AuAsTe4 [C2/m], at p = 6 GPa; optB88-vdW; mean density of states in a window of roughly ±0.2 eV centred on E_F: 0.462 states/eV per atom
IrNiCu [P3m1], keeping the CoNiCu lattice; DFT (PBEsol); mean density of states in a window of roughly ±0.2 eV centred on E_F: 1.077 states/eV per atom; average Fermi velocity: 3.056 10⁵ m/s; spin polarization near the Fermi level: -11.57 %; largest on-site spin moment: 0.380 μB
Al2ScSn [P4/mmm], keeping the Mg2ScSn lattice; DFT (PBEsol); mean density of states in a window of roughly ±0.2 eV centred on E_F: 0.528 states/eV per atom; isotropically averaged Drude plasma energy: 6.329 eV; intraband plasma frequency ω_p (E ∥ ab): 6.022 eV; Drude plasma frequency for light polarized along c: 6.901 eV; orientation-averaged ρλ product: 10.99 10⁻¹⁶ Ω m²; bulk resistivity × MFP, basal plane: 12.23 10⁻¹⁶ Ω m²
RhNi2Ag3 [P4/mmm]; r2SCAN+rVV10; mean density of states in a window of roughly ±0.2 eV centred on E_F: 1.058 states/eV per atom; spin polarization near the Fermi level: -66.90 %; largest on-site spin moment: 0.846 μB